Calculated properties

Task: estimate the optB88-vdW//rev-vdW-DF2 result for Co(iPr-amd)2 adsorbed on Co/Si-terminated CoSi(100) precovered with 10.2 H per nm² (1.56 nm² cell, iPr-amd: N,N'-diisopropylacetamidinate) (remark: the same calculation in rev-vdW-DF2 missed its lab check on clean surfaces; close to its periodic image, so may depend on the cell's size).
Answer: adsorbate binding energy (negative = attractive) -2.38 eV and change in adsorption energy relative to the clean surface (positive = weaker binding) 2.04 eV

Q: What does RPBE give for MeOH adsorbed on bare WC(0001), ending in W (coverage 1.14 per nm², intact) (remark: the same calculation in r2SCAN+rVV10 missed its lab check)?
A: The electronic adsorption energy ΔE_ads, exothermic negative is -0.34 eV.